Simulation summary

isolated Cd atom on defective free-standing ML 1H-MoSe₂ (one V_Se, upper Se sublayer) (initial adsorption site, atom arriving from below) was studied in r2SCAN+rVV10, where its net Bader charge of Cd equals 0.09 e, its Hirshfeld spin population of Cd, N↑ − N↓ equals 0.00 μ_B, its total magnetic moment equals 0.0 μ_B and its shortest Cd–Se distance d_min equals 3.44 Å. Cd migration by the interstitial mechanism in TiB2 (P6/mmm) was studied in r2SCAN, where its net atomic charge of Cd from Bader analysis, lowest-energy state equals -0.50 e, its Cd magnetic moment in the lowest-energy configuration equals 0 μ_B, its defect-induced volume change upon relaxation, lowest-energy state equals 27.0 Å^3, its shortest Cd–B interatomic distance in the most stable configuration equals 2.03 Å and its shortest Cd–Ti interatomic distance in the most stable configuration equals 2.50 Å. Cadmium incorporated on the cobalt sublattice in CoSi₂ (Fm3̄m) was studied in r2SCAN, where its Cd Bader charge equals -0.42 e, its magnetic moment on the Cd atom equals 0 μ_B and its closest Cd-Si contact equals 2.57 Å. Vacancy-assisted cadmium migration in W (Pm3̄n) (substituting for W, as a complex with a vacant W site) was studied in r2SCAN, where its net atomic charge of Cd from Bader analysis, lowest-energy state equals 0.01 e, its Cd magnetic moment in the lowest-energy configuration equals 0 μ_B, its defect-induced volume change upon relaxation, lowest-energy state equals -4.1 Å^3 and its shortest Cd–W interatomic distance in the most stable configuration equals 2.76 Å.